Calculated properties

According to SevenNet-0 (machine-learned potential), a neutral N interstitial in Ir3InAl2 (space group P4/mmm) (24-atom cell, from the pure elements) has a formation energy of 2.63 eV. According to AM05, Hf$_{Ba}$ in Ba2 Cu1 O3 (space group Immm) (1 in 10) (remark: doubtful: it includes the strain energy of another functional's geometry) has a substitution energy of -2.04 eV.